At the ωB97X-D3(BJ) level, the reactant complex of the gas-phase oxygen transfer Co(CO)2(NO) + N2O → CoO(CO)2(NO) + N2 (singlet state) (remark: spin-contaminated) shows a N-O distance (bond that the reaction breaks) of 1.18 Å, a N-O Mayer bond order (bond that the reaction breaks) of 1.86, a Co-O distance (bond that the reaction forms) of 4.34 Å and a Co-O Mayer bond order (bond that the reaction forms) of 0.00. At the dielectric-dependent range-separated hybrid r²SCAN level, Si_B defect in a freestanding h-BN monolayer (remark: the conduction band edge is a weakly bound state; such values missed their lab check) shows a transition level below conduction band (+1/0) of 4.90 eV and a transition level below conduction band (0/-1) of 1.96 eV. At the optB88-vdW//rev-vdW-DF2 level, the elementary step *Cp → *cyclo[CCHCHCHCH] + *H on the Ni/Si termination of NiSi(111) (remark: the same calculation in rev-vdW-DF2 missed its lab check) shows an activation barrier from the adsorbed reactant of 1.65 eV. At the PBEsol level, silicon-vacancy-assisted migration of silicon-site nitrogen in Si (path: the lowest for long-range travel, charge -1) shows a migration barrier of 2.54 eV. At the r²SCAN level, an O atom (bonded to 2 In and 2 Zn; 2.65 Å from the defect) at interstitial H (charge -1; as H on metal; nearest metals Zn at 1.6 Å, Zn at 1.9 Å, In at 2.9 Å, Zn at 3.0 Å and Zn at 3.0 Å) in a-InZnO (In:Zn = 1:3) (remark: such values missed their lab check; a learned potential made the glass; usually not the lowest form at this charge) shows a quadrupole coupling C_Q of ¹⁷O of 2.84 MHz and a field-gradient asymmetry η of 0.52. At the r²SCAN+rVV10 level, the reaction SiMe2Cl2 → SiMe2Cl* + Cl* (SiMe2Cl2 = dichlorodimethylsilane) on amorphous Al₂O₃ surface with an OH density of 7.2 nm⁻² (in-plane cell area 1.11 nm²) (remark: one patch of a glass that a learned potential made; the slab has a lower form) shows a Si-O distance at the transition state (a bond that the reaction forms) of 1.96 Å, a Cl-Al distance at the transition state (a bond that the reaction forms) of 2.54 Å, a Si-Cl distance at the transition state (a bond that the reaction breaks) of 2.36 Å and a lower bound on the transition state's imaginary frequency of 68 cm-1. According to PBEsol ΔSCF on r²SCAN+rVV10 geometries, an N atom (bonded to 2 C and Hf; one of 4 alike) of gaseous tetrakis(diethylamido)hafnium (Hf(NEt2)4) (isolated molecule) (remark: its lab check passed, but lacked some of these elements) has a core-level N 1s binding energy (from the vacuum level, calibrated to one measured line) of 402.70 eV and a core-level N 1s binding-energy shift (relative to N bonded to 3 H in gaseous NH3) of -2.82 eV. At the RPBE ΔSCF on r²SCAN+rVV10 geometries level, a Si atom (in Cl2Si; bonded to 2 Cl, and to Co of the surface) of reacted SiCl4 (split into Cl2Si (on Co) and 2 × Cl (on Co and Si)) on CoSi₂(111) (bare, Si-Co-Si termination) (surface coverage 0.91 nm⁻²) (remark: not checked against measurements; other products may be lower) shows a core-level Si 2p3/2 binding-energy shift (relative to Si bonded to 4 Cl in gaseous SiCl4, after adding the adsorbate-free surface's work function) of -3.76 eV.